Computed values

monoclinic Sn4Cd3PbSe2Te6 (Pm) / PET-OMAD-S (machine-learned potential) / ΔE_f: -0.33 eV/atom
tetragonal Mg4AgAl3 (P4/mmm) / PET-MAD-S 1.6 (machine-learned potential) / ΔE_f: -0.04 eV/atom
tetragonal In2HfBr5I (I4mm) / DFT (LDA) / average electron effective mass: 0.97 m₀
orthorhombic Sr2Si3 (Cmcm), (001) biaxial strain, ε = -1.2% / PET-OMat-S (machine-learned potential) / energy relative to the unstrained structure: 1.351 meV atom⁻¹ / mean in-plane stress (negative in compression): -0.729 GPa
rhombohedral Mg5Mn2Se3Te4 (R3m) / DFT-PBEsol (remark: doubtful: the gap is so narrow that the bands may be crossed or inverted) / theoretical E_g: 0.07 eV
orthorhombic Cd2La3YO8 (Amm2) / MACE-MPA-0 (machine-learned potential) (remark: without LO-TO splitting) / top zone-centre optical mode: 680 cm-1
tetragonal Ag5FCl4 (I4/mmm), (001) biaxial strain, ε = +1.2% / PET-OMAD-S (machine-learned potential) / volume: 20.7 Å³ per atom
rhombohedral Zn7S2Te5 (R3m) / MACE-MPA-0 (machine-learned potential) / elastic stiffness coefficient c44: 17.99 GPa / Hill-averaged Poisson ratio: 0.305 / polycrystalline longitudinal sound velocity: 3.804 km s⁻¹ / transverse wave speed c_T in a polycrystalline solid: 2.014 km s⁻¹ / θ_D^el: 223.3 K
Mn3Ga4 (Immm) / MACE-MPA-0 (machine-learned potential) / G_VRH: 39.69 GPa / VRH Young's modulus: 102.7 GPa / Hill-averaged Poisson ratio: 0.293 / polycrystalline longitudinal sound velocity: 4.315 km s⁻¹ / transverse wave speed c_T in a polycrystalline solid: 2.333 km s⁻¹ / θ_D^el: 318.4 K
tetragonal Ba6CaAu (I4/mmm) / DFT-r2SCAN / density ρ: 4.234 g/cm³ / mean distance to the closest neighbouring atom: 3.852 angstrom / a-axis length: 6.089 angstrom / length of lattice vector c: 22.45 angstrom / ⟨d_NN⟩ (Ca site, 8-fold coordination): 3.695 angstrom
tetragonal In2AlSe4 (I-4), (001) biaxial strain, ε = -1.5% / PET-OMat-S (machine-learned potential) / energy relative to the unstrained structure: 1.168 meV atom⁻¹ / mean in-plane stress (negative in compression): -0.417 GPa
hexagonal Mn4SnC2As (P-6m2) / PET-OMat-S (machine-learned potential) (remark: not the ground state) / elastic stiffness coefficient c44: 48.12 GPa / Hill-averaged Poisson ratio: 0.342 / polycrystalline longitudinal sound velocity: 5.806 km s⁻¹ / transverse wave speed c_T in a polycrystalline solid: 2.843 km s⁻¹ / θ_D^el: 414.9 K
hexagonal Y3RhAgPdGa3 (P-6), -1.5% [11-20] uniaxial strain / DFT-r2SCAN / average lateral strain: 0.627 %
C10H18Br2N4S2Sn (P-1), -2.4% uniaxial strain along [010] / HSE06+D3(BJ) (remark: doubtful: the cells may differ in a second way, such as a distortion that only some of them made, so their differences needn't come from the stated change) / theoretical E_g: 4.54 eV
tetragonal U2OsC2 (I4/mmm) / DFT (LDA) / net magnetic moment μ: 0.00 Bohr magnetons per atom
monoclinic CuCdSn4O6 (Pm) / DFT-HSE06 (remark: doubtful: a missing or small moment may come from starting with too little spin, or none) / net magnetic moment μ: 0.00 Bohr magnetons per atom